Relaxed structures from a DFT study of interstitial O near the interface of amorphous Hf0.5Zr0.5O2 on amorphous SiO2

They can include metastable forms and reference structures, such as a clean host or a free molecule. Learned potentials proposed many of the starting structures, and made any amorphous part.

A periodic cell (Hf20O151Si35Zr20, charge -2), relaxed in r2SCAN:
226
Lattice="11 0 0 0 11 0 0 0 24.4819" pbc="T T T"
O 7.057 3.726 0.047
Si 7.995 2.398 0.196
Hf 8.05 7.359 0.185
Zr 3.353 10.791 0.218
O 1.24 3.281 0.542
O 0.785 8.781 0.548
O 7.016 1.293 0.915
Hf 4.327 7.606 0.921
O 9.31 2.809 1.082
Zr 10.612 4.631 1.193
O 6.25 7.982 1.208
O 1.674 0.288 1.254
O 9.063 8.748 1.402
Hf 10.839 10.444 1.414
O 8.692 5.873 1.537
Zr 7.287 10.12 1.488
O 4.021 0.914 1.87
O 3.491 9.296 1.881
O 9.019 0.18 1.993
Zr 2.256 2.129 2.093
O 0.634 5.905 2.309
O 4.181 3.378 2.536
O 3.425 6.711 2.472
Hf 5.681 1.972 2.755
O 0.173 1.411 2.87
O 5.886 10.836 2.944
O 7.392 3.041 2.979
O 0.244 9.146 3.006
Hf 9.267 1.929 3.141
O 9.809 4.135 3.236
Hf 7.88 5.015 3.287
Hf 1.666 7.633 3.29
O 7.546 9.107 3.302
O 1.536 3.489 3.437
Zr 9.369 8.285 3.434
Zr 3.76 10.468 3.533
Zr 3.987 5.071 3.725
O 5.961 5.526 3.667
O 2.564 1.031 3.928
O 8.227 0.626 4.371
Zr 0.348 5.005 4.413
O 8.415 6.666 4.378
O 10.968 7.139 4.481
O 2.803 8.759 4.482
O 2.188 5.999 4.62
O 5.391 1.74 4.679
Zr 6.753 10.083 4.897
Hf 1.187 2.024 5.049
O 10.037 2.383 5.206
O 4.763 10.164 5.222
O 9.297 9.115 5.349
O 3.866 3.9 5.37
O 7.631 4.433 5.448
O 6.198 8.134 5.529
O 0.343 0.2 5.604
O 4.443 6.303 5.647
O 1.275 3.921 5.876
Zr 6.499 6.185 5.861
Zr 9.253 0.404 6.123
O 10.144 5.308 6.096
Hf 4.18 8.388 6.213
Zr 9.832 7.317 6.298
Hf 4.562 2.254 6.45
O 2.481 1.695 6.626
Zr 9.002 3.604 6.685
Hf 2.758 5.2 6.666
O 7.409 10.586 6.717
O 8.06 6.814 7.144
O 2.904 9.734 7.121
O 8.308 1.828 7.18
O 0.474 8.121 7.199
Zr 0.974 10.142 7.157
O 4.972 0.603 7.593
O 5.87 3.129 7.639
O 3.156 7.059 7.564
O 10.104 10.657 7.862
O 3.364 3.773 8.012
O 1.188 5.563 8.02
O 5.088 8.853 7.985
O 0.013 2.994 8.089
O 5.814 5.885 8.097
Zr 6.883 0.647 8.52
Zr 1.873 2.25 8.584
O 8.762 4.277 8.585
O 1.632 0.216 8.732
Hf 1.583 7.426 8.889
Hf 3.769 10.508 8.923
Hf 7.745 6.114 9.054
Hf 5.094 4.033 9.328
Zr 10.817 4.637 9.296
O 7.926 10.048 9.283
O 9.756 6.516 9.352
Hf 4.809 7.47 9.399
O 3.529 1.545 9.551
O 3.057 8.607 9.639
O 8.491 1.414 9.732
O 0.282 8.873 9.719
Zr 9.868 10.614 9.893
O 3.779 5.831 10.029
O 6.834 7.6 9.953
O 5.621 10.691 9.966
O 6.014 2.32 10.167
O 1.426 3.558 10.344
O 6.813 4.752 10.262
O 1.08 6.221 10.528
Hf 7.962 3.054 10.664
O 10.919 0.96 10.901
O 9.887 3.763 10.992
Zr 7.011 9.44 10.995
Zr 10.379 7.589 11.101
O 4.015 3.663 11.169
O 4.971 8.408 11.331
O 9.177 9.2 11.252
Hf 4.291 1.644 11.447
Hf 2.604 5.053 11.525
O 3.557 10.67 11.475
Hf 0.296 2.579 11.886
O 8.904 6.485 12.032
O 7.393 10.951 12.226
Si 4.061 9.376 12.271
O 2.391 1.919 12.41
O 7.903 2.504 12.544
O 0.477 7.588 12.731
O 5.486 1.597 13.017
O 7.208 8.18 13.047
Si 7.058 1.244 13.118
O 0.952 4.332 13.084
O 3.416 5.905 13.129
O 2.899 8.663 13.158
Si 8.333 7.032 13.411
O 5.172 9.78 13.443
O 0.283 1.821 13.757
Si 1.834 1.411 13.866
O 1.968 10.849 14.138
Si 6.11 8.69 14.17
O 7.633 5.895 14.331
Si 0.054 7.511 14.266
O 9.57 4.168 14.403
O 9.448 7.769 14.35
Si 0.18 4.529 14.524
Si 4.27 6.074 14.469
O 5.285 7.352 14.497
Si 2.264 9.329 14.49
O 7.495 0.938 14.66
O 5.034 4.653 14.718
O 0.379 6.083 14.921
O 2.725 2.164 14.979
O 0.917 8.635 15.042
Si 8.342 4.783 15.271
O 6.987 9.394 15.346
O 3.34 9.272 15.706
Si 7.61 10.846 15.812
O 0.615 3.769 15.891
O 7.175 3.814 15.881
O 3.447 6.316 15.873
Si 5.557 3.926 16.068
O 4.897 2.47 16.35
Si 3.354 2.004 16.447
O 9.133 10.835 16.409
O 9.048 5.486 16.549
O 3.121 0.517 17.007
O 0.266 1.357 16.973
O 6.721 0.285 17.093
Si 0.844 2.881 17.2
Si 3.326 9.943 17.165
O 5.021 4.815 17.341
Si 4.219 6.237 17.299
O 2.446 2.897 17.459
O 5.407 7.323 17.49
Si 9.959 0.597 17.578
O 4.72 9.781 17.904
Si 8.927 5.701 18.127
O 2.3 9.144 18.131
Si 6.135 10.383 18.274
O 9.101 1.757 18.358
O 3.156 6.582 18.474
O 7.669 6.579 18.497
O 0.124 3.413 18.562
O 7.034 9.073 18.608
O 10.23 6.482 18.657
Si 6.457 7.559 18.696
O 10.354 10.542 18.746
O 8.687 4.296 18.88
Si 9.658 3.055 19.169
Si 2.582 7.938 19.186
O 5.977 0.283 19.586
O 1.211 7.58 19.89
Si 10.673 7.196 20.029
O 5.84 7.209 20.152
Si 9.872 10.173 20.252
O 3.588 8.45 20.365
O 9.858 8.562 20.364
O 8.391 10.728 20.565
Si 6.998 0.5 20.799
O 9.668 2.827 20.786
O 7.198 2.084 20.925
Si 4.684 7.6 21.212
O 10.48 6.147 21.252
O 10.869 10.884 21.315
Si 8.358 2.844 21.751
O 3.921 6.296 21.789
O 7.822 4.326 22.085
O 6.294 10.954 22.134
O 5.394 8.495 22.376
O 1.004 1.88 22.691
O 5.22 4.258 22.746
Si 0.426 0.345 22.761
Si 10.667 6.591 22.806
O 1.039 7.515 22.752
O 2.606 4.127 22.858
Si 3.885 5.161 22.967
O 1.725 10.291 23.037
Si 6.151 9.715 23.134
O 8.545 2.055 23.165
Si 6.711 4.658 23.235
O 9.431 7.467 23.283
Si 1.993 2.813 23.607
O 6.814 6.191 23.625
Si 1.59 8.706 23.667
O 10.777 5.342 23.835
O 7.533 9.332 23.875
O 10.461 0.082 23.997
O 3.187 8.622 23.968
O 3.148 1.812 24.149
O 3.941 5.932 24.374
O 5.311 10.251 24.427

A periodic cell (Hf20O151Si35Zr20), relaxed in r2SCAN:
226
Lattice="11 0 0 0 11 0 0 0 24.4819" pbc="T T T"
O 7.131 3.736 0.107
Hf 7.978 7.435 0.066
Si 8.06 2.393 0.208
Zr 3.256 10.724 0.321
O 0.816 8.702 0.388
O 1.236 3.274 0.523
O 7.098 1.266 0.947
Hf 4.325 7.583 0.951
O 9.368 2.813 1.097
Zr 10.727 4.599 1.113
O 6.229 8.063 1.214
O 9.091 8.84 1.202
Hf 10.812 10.269 1.201
O 1.535 0.317 1.371
Zr 7.366 10.141 1.513
O 8.633 6.215 1.716
O 3.389 9.255 1.94
O 9.203 0.239 2.012
O 4.001 0.844 1.956
Zr 2.331 2.197 2.135
O 0.642 5.967 2.183
O 4.341 3.305 2.475
O 3.441 6.702 2.526
Hf 5.743 1.9 2.764
O 0.219 8.981 2.827
O 7.443 3.003 3.007
O 5.904 10.724 2.954
Zr 9.385 7.939 3.057
O 0.335 1.908 3.157
Hf 9.305 1.954 3.161
O 1.984 3.913 3.184
O 9.817 4.213 3.175
Hf 7.834 5 3.296
Hf 1.691 7.627 3.291
O 7.761 9.108 3.284
Zr 3.715 10.477 3.6
Zr 3.876 4.965 3.656
O 5.927 5.476 3.658
O 2.567 1.088 4.026
Zr 0.425 4.949 4.296
O 10.936 6.987 4.337
O 8.206 0.624 4.374
O 8.329 6.668 4.435
O 2.707 8.809 4.565
O 5.341 1.664 4.672
O 2.177 6.031 4.694
O 9.788 8.999 4.947
Zr 6.744 10.044 4.872
Hf 1.069 1.875 5.154
O 9.94 2.366 5.278
O 4.709 10.162 5.284
O 3.917 3.9 5.401
O 7.617 4.4 5.415
O 6.108 8.133 5.485
O 1.308 3.814 5.748
O 4.416 6.312 5.675
O 0.221 0.169 5.82
Zr 6.453 6.182 5.767
O 8.652 9.247 5.815
O 10.218 5.273 6.056
Zr 9.769 7.261 6.141
Zr 9.101 0.457 6.204
Hf 4.094 8.382 6.216
Hf 4.433 2.186 6.399
Hf 2.748 5.171 6.64
O 2.433 1.624 6.723
Zr 9.028 3.693 6.662
O 7.129 10.832 6.731
O 8.036 6.635 7.117
O 0.381 7.987 7.179
O 8.328 1.917 7.309
O 2.715 9.698 7.429
Zr 0.743 10.027 7.378
O 4.798 0.585 7.649
O 3.139 7.017 7.552
O 5.865 2.918 7.662
O 9.726 10.424 7.896
O 3.394 3.712 8.012
O 5.047 8.769 7.971
O -0.001 3.057 8.077
O 1.231 5.489 8.079
O 5.778 5.779 8.171
Zr 6.687 1.032 8.358
Zr 1.813 2.244 8.616
O 8.76 4.239 8.625
O 0.886 0.448 8.825
Hf 1.629 7.389 8.854
Hf 7.759 6.052 9.042
Hf 3.955 10.338 9.046
Hf 5.056 4.038 9.335
Zr 10.8 4.638 9.334
O 9.75 6.495 9.382
Hf 4.865 7.376 9.41
O 3.313 1.281 9.627
O 0.387 8.932 9.61
O 3.137 8.481 9.744
O 6.009 10.468 9.713
O 8.381 1.184 9.792
O 6.903 7.639 9.864
Zr 10.033 10.864 9.87
O 3.777 5.783 10.019
O 5.919 2.25 10.156
O 6.82 4.675 10.298
O 1.362 3.549 10.4
O 1.071 6.278 10.573
Hf 7.934 2.977 10.693
O 9.03 9.289 10.777
O 9.812 3.716 11.027
Zr 10.392 7.695 10.999
O 3.953 3.645 11.123
Zr 7.004 9.378 11.11
O 10.833 0.927 11.277
O 5.069 8.297 11.383
O 3.837 10.571 11.37
Hf 4.16 1.669 11.497
Hf 2.575 5.081 11.549
Hf 0.25 2.654 12.021
O 8.963 6.637 12.026
Si 4.141 9.285 12.296
O 7.345 10.925 12.271
O 2.347 1.891 12.453
O 7.791 2.49 12.56
O 0.35 7.907 12.693
O 5.392 1.553 13.015
O 1.031 4.377 13.085
O 3.472 5.923 13.102
O 7.246 8.204 13.103
O 2.905 8.686 13.143
Si 6.965 1.219 13.153
Si 8.385 7.061 13.448
O 5.207 9.733 13.476
O 0.308 1.94 13.903
Si 1.829 1.437 13.953
O 1.946 10.864 14.118
Si 0.048 7.63 14.247
O 7.7 5.866 14.289
Si 6.143 8.675 14.255
O 9.648 4.167 14.356
O 9.443 7.817 14.427
Si 0.241 4.587 14.533
Si 4.305 6.047 14.471
O 5.339 7.317 14.535
Si 2.295 9.36 14.498
O 7.398 0.944 14.687
O 5.053 4.616 14.696
O 0.415 6.166 14.778
O 2.788 2.168 15.008
O 0.962 8.665 15.073
Si 8.398 4.747 15.239
O 7.015 9.405 15.408
O 3.401 9.326 15.678
O 7.213 3.793 15.833
O 3.449 6.287 15.848
Si 7.639 10.874 15.847
O 0.71 3.909 15.921
Si 5.597 3.911 16.057
O 9.195 10.943 16.328
O 4.941 2.458 16.379
Si 3.39 2.01 16.495
O 9.13 5.412 16.515
O 3.087 0.527 17.035
O 0.301 1.462 16.95
O 6.83 0.294 17.172
Si 0.896 2.974 17.218
Si 3.361 9.955 17.165
O 5.078 4.836 17.307
Si 4.193 6.208 17.294
Si 9.997 0.68 17.537
O 2.498 2.945 17.478
O 5.289 7.375 17.545
O 4.763 9.857 17.881
Si 8.915 5.717 18.075
O 2.364 9.082 18.088
O 7.587 6.545 18.28
Si 6.18 10.389 18.318
O 9.154 1.826 18.352
O 3.088 6.473 18.45
O 0.162 3.501 18.57
O 10.168 6.58 18.591
Si 6.43 7.536 18.683
O 7.025 9.046 18.656
O 10.352 10.57 18.666
O 8.713 4.354 18.911
Si 2.588 7.868 19.148
Si 9.7 3.119 19.18
O 6.007 0.292 19.622
O 1.196 7.585 19.845
Si 10.651 7.235 19.975
O 5.9 7.128 20.163
Si 9.908 10.215 20.186
O 3.618 8.349 20.319
O 9.868 8.61 20.338
O 8.45 10.793 20.568
Si 7.045 0.546 20.81
O 9.72 2.874 20.797
O 7.246 2.132 20.919
O 10.429 6.161 21.176
Si 4.731 7.559 21.199
O 10.985 10.907 21.187
Si 8.408 2.871 21.757
O 3.996 6.272 21.852
O 7.864 4.343 22.131
O 6.336 0.035 22.155
O 5.409 8.544 22.314
O 1.069 7.446 22.642
Si 0.507 0.313 22.653
O 1.101 1.84 22.663
Si 10.655 6.578 22.728
O 5.252 4.192 22.809
O 2.659 4.091 22.894
Si 3.935 5.127 23.014
O 1.795 10.248 22.976
Si 6.08 9.788 23.112
O 8.585 2.067 23.173
O 9.433 7.461 23.241
Si 6.737 4.623 23.269
Si 1.659 8.634 23.534
Si 2.034 2.777 23.62
O 6.78 6.167 23.648
O 10.485 0.019 23.837
O 10.739 5.326 23.771
O 7.457 9.383 23.875
O 3.222 8.553 23.963
O 3.125 1.792 24.307
O 3.978 5.887 24.435
O 5.193 10.32 24.367

A periodic cell (Hf20O151Si35Zr20), relaxed in r2SCAN:
226
Lattice="11 0 0 0 11 0 0 0 24.4819" pbc="T T T"
O 7.078 3.778 0.071
Hf 8.017 7.409 0.126
Si 8.017 2.45 0.195
Zr 3.28 10.794 0.293
O 0.765 8.723 0.456
O 1.206 3.358 0.569
O 7.048 1.329 0.929
Hf 4.296 7.614 0.979
O 9.326 2.883 1.091
Zr 10.639 4.738 1.207
O 6.214 8.007 1.204
O 1.565 0.311 1.318
O 9.069 8.803 1.35
Hf 10.789 10.32 1.253
O 8.69 5.961 1.524
Zr 7.304 10.171 1.466
O 3.993 0.908 1.914
O 9.106 0.238 1.979
O 3.385 9.296 1.987
Zr 2.261 2.204 2.091
O 0.604 6.035 2.374
O 4.22 3.376 2.492
O 3.402 6.751 2.572
Hf 5.696 1.981 2.738
O 5.886 10.843 2.947
O 0.266 1.758 3.005
O 7.404 3.05 2.976
O 0.224 9.149 2.956
Hf 9.299 2.007 3.09
O 9.817 4.234 3.248
Hf 7.849 5.034 3.199
O 7.552 9.121 3.239
O 1.769 3.72 3.442
Hf 1.665 7.729 3.376
Zr 9.362 8.253 3.384
O 5.912 5.471 3.634
Zr 3.739 10.536 3.579
Zr 3.873 5.022 3.698
O 2.566 1.103 3.964
O 8.211 0.68 4.331
O 8.324 6.667 4.349
Zr 0.324 5.138 4.46
O 10.928 7.237 4.553
O 5.329 1.725 4.665
O 2.169 6.081 4.734
O 2.652 8.91 4.683
Zr 6.763 10.066 4.85
Hf 1.135 2.113 4.991
O 9.995 2.447 5.199
O 9.199 9.183 5.237
O 4.766 10.157 5.247
O 3.888 3.919 5.416
O 7.623 4.399 5.399
O 0.282 0.258 5.545
O 6.21 8.155 5.503
Zr 6.513 6.178 5.708
O 4.466 6.327 5.656
O 1.259 3.952 5.885
Zr 9.227 0.461 6.009
O 10.153 5.405 6.174
Hf 4.202 8.382 6.233
Hf 4.468 2.217 6.411
Zr 9.727 7.501 6.408
O 2.431 1.625 6.624
Zr 9.037 3.714 6.632
Hf 2.769 5.2 6.687
O 7.346 10.721 6.686
Zr 1.074 10.095 6.948
O 7.99 6.624 7.141
O 8.466 1.853 7.233
O 0.593 8.111 7.161
O 2.94 9.769 7.381
O 4.907 0.583 7.611
O 5.955 2.908 7.642
O 3.197 7.044 7.575
O 9.883 10.13 7.659
O 9.116 8.916 7.903
O 3.425 3.657 8.007
O 5.155 8.713 7.977
O 0.039 3.056 8.077
O 1.272 5.537 8.111
O 5.776 5.725 8.231
Zr 6.814 0.977 8.272
O 0.812 0.382 8.469
Zr 1.816 2.193 8.55
O 8.778 4.186 8.607
Hf 1.666 7.436 8.885
Hf 7.769 5.985 9.06
Hf 4.098 10.33 9.055
Hf 5.105 3.992 9.331
Zr 10.838 4.618 9.32
O 9.761 6.446 9.389
Hf 4.898 7.339 9.427
O 3.27 1.194 9.598
O 8.466 1.047 9.709
O 3.191 8.519 9.722
O 6.119 10.425 9.653
O 0.421 8.894 9.759
Zr 10.185 10.666 9.759
O 6.931 7.556 9.918
O 3.783 5.77 10.038
O 5.952 2.162 10.116
O 6.872 4.572 10.306
O 1.412 3.523 10.369
Hf 7.985 2.855 10.639
O 1.091 6.249 10.586
O 9.103 9.262 10.881
O 0.02 0.867 11.004
O 9.85 3.617 10.982
O 3.987 3.607 11.095
Zr 10.402 7.608 11.056
Zr 7.083 9.339 11.086
O 5.113 8.285 11.388
O 3.939 10.56 11.364
Hf 4.205 1.643 11.479
Hf 2.585 5.042 11.533
Hf 0.303 2.562 11.94
O 8.965 6.572 12.082
Si 4.193 9.271 12.305
O 7.284 10.879 12.268
O 2.387 1.839 12.435
O 7.85 2.398 12.513
O 0.392 7.821 12.723
O 5.409 1.582 13.02
O 0.985 4.292 13.056
O 3.451 5.872 13.111
O 7.269 8.189 13.13
O 2.935 8.663 13.116
Si 6.97 1.186 13.153
Si 8.392 7.036 13.494
O 5.209 9.717 13.521
O 0.293 1.809 13.799
Si 1.835 1.374 13.922
O 1.978 10.809 14.12
Si 0.076 7.565 14.274
Si 6.147 8.644 14.27
O 9.607 4.13 14.37
O 7.691 5.868 14.357
Si 0.208 4.521 14.508
Si 4.295 6.016 14.472
O 5.331 7.285 14.514
O 9.475 7.785 14.455
Si 2.332 9.304 14.492
O 7.405 0.9 14.684
O 5.05 4.592 14.703
O 0.42 6.09 14.787
O 2.748 2.143 14.991
O 1.011 8.596 15.082
Si 8.386 4.726 15.28
O 7.007 9.365 15.438
O 3.434 9.278 15.679
O 3.442 6.268 15.849
O 0.676 3.812 15.88
O 7.198 3.77 15.865
Si 7.616 10.842 15.864
Si 5.58 3.89 16.07
O 4.91 2.439 16.37
O 9.162 10.896 16.371
Si 3.361 1.983 16.475
O 9.136 5.379 16.553
O 3.072 0.493 16.997
O 0.274 1.408 16.964
O 6.778 0.285 17.167
Si 0.865 2.924 17.207
Si 3.353 9.925 17.159
O 5.057 4.816 17.317
Si 4.182 6.195 17.298
O 2.466 2.904 17.468
O 5.28 7.364 17.541
Si 9.97 0.644 17.568
O 4.728 9.846 17.929
Si 8.896 5.699 18.108
O 2.333 9.06 18.065
O 7.563 6.525 18.294
Si 6.156 10.38 18.331
O 9.124 1.801 18.363
O 0.129 3.477 18.549
O 3.083 6.468 18.456
O 10.136 6.565 18.647
O 7.016 9.039 18.645
Si 6.414 7.532 18.686
O 10.337 10.557 18.713
O 8.683 4.332 18.934
Si 2.572 7.865 19.144
Si 9.676 3.097 19.181
O 5.999 0.271 19.645
O 1.188 7.57 19.849
Si 10.645 7.229 20.016
O 5.876 7.149 20.171
Si 9.896 10.213 20.236
O 3.601 8.378 20.303
O 9.874 8.608 20.388
O 8.429 10.774 20.608
Si 7.029 0.537 20.837
O 9.703 2.861 20.799
O 7.227 2.124 20.925
O 10.446 6.173 21.236
Si 4.704 7.593 21.199
O 10.955 10.932 21.239
Si 8.385 2.884 21.751
O 3.943 6.326 21.858
O 7.834 4.359 22.096
O 6.321 0.041 22.191
O 5.377 8.571 22.325
Si 0.46 0.367 22.703
O 1.025 1.906 22.712
O 1.06 7.54 22.662
O 5.219 4.263 22.791
Si 10.669 6.64 22.775
O 2.614 4.153 22.905
Si 3.897 5.18 23.017
O 1.759 10.314 23.036
Si 6.096 9.776 23.137
O 8.568 2.102 23.177
Si 6.715 4.68 23.235
O 9.437 7.521 23.269
Si 1.972 2.857 23.646
O 6.801 6.224 23.599
Si 1.62 8.703 23.6
O 10.443 0.055 23.888
O 10.801 5.427 23.85
O 7.478 9.375 23.892
O 3.19 8.631 24.012
O 3.083 1.858 24.29
O 3.946 5.938 24.444
O 5.245 10.299 24.434

A periodic cell (Hf20O151Si35Zr20), relaxed in r2SCAN:
226
Lattice="11 0 0 0 11 0 0 0 24.4819" pbc="T T T"
O 7.106 3.75 0.069
Hf 8.032 7.373 0.136
Si 8.039 2.417 0.186
Zr 3.312 10.759 0.267
O 0.786 8.719 0.475
O 1.227 3.317 0.562
O 7.067 1.297 0.907
Hf 4.314 7.584 0.939
O 9.339 2.83 1.101
Zr 10.654 4.67 1.191
O 6.226 7.989 1.162
O 1.61 0.272 1.308
O 9.095 8.79 1.32
Hf 10.812 10.321 1.295
Zr 7.313 10.137 1.42
O 8.701 5.993 1.612
O 4.025 0.876 1.899
O 3.429 9.268 1.942
O 9.085 0.187 2.006
Zr 2.276 2.144 2.084
O 0.653 5.945 2.332
O 4.233 3.358 2.504
O 3.439 6.708 2.533
Hf 5.706 1.954 2.741
O 5.924 10.799 2.924
O 0.249 1.629 2.986
O 7.418 3.017 3.007
O 0.231 9.094 2.96
Hf 9.296 1.944 3.115
O 9.835 4.168 3.244
O 7.538 8.996 3.178
Hf 7.88 5.003 3.28
Hf 1.701 7.663 3.336
Zr 9.376 8.173 3.328
O 1.717 3.605 3.451
Zr 3.768 10.483 3.563
Zr 3.947 5.016 3.71
O 5.952 5.467 3.688
O 2.591 1.049 3.948
O 8.202 0.593 4.378
Zr 0.369 5.04 4.422
O 8.381 6.628 4.416
O 10.951 7.144 4.484
O 2.742 8.822 4.601
O 5.331 1.703 4.653
O 2.197 6.026 4.685
Zr 6.811 9.962 4.756
Hf 1.181 2.055 4.996
O 10.028 2.381 5.219
O 9.196 9.085 5.226
O 4.82 10.122 5.215
O 3.905 3.899 5.408
O 0.356 0.198 5.55
O 7.647 4.39 5.474
O 6.229 8.12 5.553
O 4.468 6.317 5.671
Zr 6.514 6.15 5.825
O 1.282 3.912 5.891
Zr 9.321 0.42 6.046
O 10.169 5.335 6.127
Hf 4.195 8.389 6.241
Zr 9.791 7.357 6.28
Hf 4.503 2.195 6.419
O 2.461 1.644 6.633
Zr 9.054 3.625 6.695
Hf 2.779 5.186 6.676
O 7.38 10.625 6.664
Zr 0.971 10.104 7.086
O 8.423 1.796 7.23
O 8.053 6.755 7.164
O 0.5 8.061 7.158
O 2.892 9.736 7.345
O 4.922 0.558 7.628
O 5.928 2.952 7.642
O 3.166 7.041 7.556
O 9.961 10.327 7.657
O 3.433 3.698 8.007
O 5.097 8.76 8.02
O 7.406 10.087 8.002
O 10.996 3.043 8.098
O 1.259 5.512 8.102
O 5.828 5.784 8.161
Zr 6.768 0.993 8.449
O 1.008 0.394 8.633
Zr 1.835 2.244 8.556
O 8.766 4.242 8.621
Hf 1.634 7.419 8.867
Hf 7.779 6.075 9.075
Hf 3.977 10.348 9.056
Hf 5.114 4.023 9.322
Zr 10.827 4.645 9.333
O 9.781 6.512 9.351
Hf 4.872 7.376 9.441
O 3.359 1.293 9.577
O 3.137 8.503 9.722
O 0.399 8.925 9.674
Zr 10.107 10.773 9.685
O 8.471 1.205 9.791
O 6.902 7.626 9.925
O 5.888 10.565 9.945
O 3.8 5.762 10.012
O 5.998 2.246 10.12
O 6.852 4.68 10.311
O 1.414 3.539 10.358
O 1.082 6.277 10.59
Hf 7.987 2.978 10.697
O 9.029 9.298 10.697
O 10.967 0.9 11.02
O 9.868 3.698 11.014
Zr 10.396 7.707 11.014
O 4.002 3.606 11.104
Zr 7.015 9.389 11.154
O 5.039 8.298 11.385
O 3.695 10.554 11.405
Hf 4.197 1.619 11.466
Hf 2.598 5.037 11.524
Hf 0.303 2.568 11.941
O 8.96 6.633 12.031
Si 4.101 9.276 12.297
O 7.482 10.883 12.343
O 2.391 1.869 12.436
O 7.85 2.468 12.558
O 0.33 7.968 12.708
O 5.459 1.503 12.952
O 1.015 4.311 13.043
O 3.467 5.88 13.091
O 7.24 8.192 13.107
Si 7.033 1.196 13.159
O 2.922 8.62 13.187
O 5.211 9.738 13.438
Si 8.38 7.048 13.457
O 0.303 1.833 13.807
Si 1.842 1.388 13.919
O 1.983 10.819 14.108
Si 6.125 8.675 14.243
O 9.625 4.153 14.348
O 7.689 5.86 14.3
Si 0.042 7.625 14.251
O 9.437 7.797 14.444
Si 0.224 4.559 14.48
Si 4.295 6.037 14.459
O 5.318 7.317 14.514
Si 2.304 9.318 14.523
O 7.398 0.965 14.718
O 5.058 4.616 14.696
O 0.419 6.139 14.711
O 2.761 2.143 14.992
O 0.967 8.633 15.105
Si 8.394 4.742 15.248
O 6.984 9.41 15.401
O 3.409 9.306 15.705
O 3.437 6.281 15.834
O 7.206 3.798 15.855
O 0.692 3.869 15.864
Si 7.609 10.871 15.864
Si 5.588 3.913 16.062
O 4.916 2.463 16.368
O 9.157 10.902 16.373
Si 3.368 2.005 16.48
O 9.142 5.411 16.517
O 0.268 1.444 16.934
O 3.08 0.524 17.03
O 6.771 0.293 17.172
Si 0.864 2.959 17.18
Si 3.341 9.952 17.185
O 5.059 4.837 17.309
Si 4.182 6.214 17.281
O 2.464 2.937 17.454
O 5.285 7.378 17.52
Si 9.977 0.664 17.554
O 4.722 9.848 17.941
Si 8.906 5.716 18.077
O 2.321 9.091 18.095
O 9.123 1.816 18.346
O 7.581 6.555 18.261
Si 6.149 10.389 18.334
O 3.081 6.491 18.438
O 0.123 3.504 18.524
O 10.154 6.562 18.63
O 7.011 9.05 18.647
Si 6.418 7.539 18.665
O 10.365 10.589 18.707
O 8.678 4.348 18.9
Si 2.572 7.875 19.149
Si 9.673 3.117 19.157
O 5.99 0.287 19.643
O 1.196 7.565 19.863
Si 10.649 7.226 20.005
O 5.882 7.13 20.144
Si 9.902 10.215 20.218
O 3.61 8.367 20.309
O 9.875 8.609 20.357
O 8.431 10.775 20.57
Si 7.035 0.535 20.825
O 9.708 2.875 20.774
O 7.234 2.12 20.932
O 10.444 6.166 21.222
Si 4.716 7.564 21.182
O 10.936 10.916 21.258
Si 8.403 2.878 21.742
O 3.963 6.285 21.828
O 7.85 4.35 22.096
O 6.34 0.011 22.175
O 5.398 8.532 22.313
Si 0.457 0.343 22.719
O 1.031 1.878 22.71
O 1.058 7.498 22.688
O 5.237 4.227 22.784
Si 10.662 6.605 22.77
O 2.627 4.116 22.885
Si 3.91 5.144 22.992
O 1.754 10.284 23.031
Si 6.122 9.739 23.111
O 8.603 2.092 23.164
Si 6.729 4.651 23.236
O 9.436 7.49 23.264
Si 1.991 2.822 23.635
O 6.809 6.19 23.615
Si 1.618 8.678 23.606
O 10.768 5.376 23.836
O 10.458 0.046 23.925
O 7.506 9.342 23.864
O 3.199 8.604 23.981
O 3.105 1.823 24.271
O 3.95 5.907 24.412
O 5.277 10.269 24.412
